Computed values

Crystal & Symmetry & Case & Theory & Remark & Mean electron mass [m_e] \\
\hline
CSi3O8 & C2/m & - & GGA-PBEsol & - & 0.72 \\
HfZrTi2O8 & P2 & - & r²SCAN & doubtful & 3.85 \\
InAuS3 & Cc & +1.5% equibiaxial strain in (001), other strain components zero & GGA-PBEsol & - & 0.74 \\
Sn2HfTiO6 & Amm2 & uniaxially strained by +2.4% along [001], zero transverse strain & LAK & doubtful & 1.37 \\
Ga3NSe3 & P-62m & at 1.5 GPa & vdW-DF-cx & doubtful & 0.46 \\
Rb3Sb2Cl9 & P321 & keeping the Cs3Sb2Cl9 lattice & GGA-PBEsol & - & 0.92 \\
YGa2N3 & P-3m1 & - & r²SCAN+rVV10 & - & 0.31 \\
InScN2 & P-4m2 & - & SCAN & - & 0.27 \\
GeC3O8 & C2 & (001) in-plane biaxial strain of +1.5% & r²SCAN & - & 0.87 \\
Pb2HfTiO6 & Pmm2 & - & rVV10+U & - & 0.32 \\
In2Ga3Al3N8 & Pm & -3% biaxial strain in the (001) plane, other dimensions held & mBJ & - & 0.32 \\
AgCu3OS & R3m & - & GGA-PBE & - & 0.71 \\
Mg2GeSnO6 & Cc & +1.5% equibiaxial strain in (100), other strain components zero & r²SCAN+D3(BJ) & - & 0.39 \\
PbCdSSe & R3m & - & rev-vdW-DF2 & - & 0.21 \\
PbGeSSe & Pmc2_1 & (010) in-plane biaxial strain of -1% & GGA-PBEsol & doubtful & 0.21 \\
Rb3Ge3Br2ClI6 & Cm & - & GGA-PBEsol & - & 0.11 \\